Within r2SCAN+rVV10, Hf1 Pt2 Se8 Sn1 [P2/m, #10] is found to have a computed minimum direct energy gap of 0.970 eV.
RbLiCd3O4 [Cm] was studied in HSE12s, where its computed minimum direct energy gap equals 2.330 eV.